Calculated properties

compound	method	remark	thermodynamic threshold (T = 0 K) [eV]
NH2⁺ + SnCl2 + 2e⁻ fragmentation channel of gas-phase SnCl2(NH2) under electron impact	PBE0-D3(BJ)//ωB97X-D3(BJ)	not checked against measurements	12.37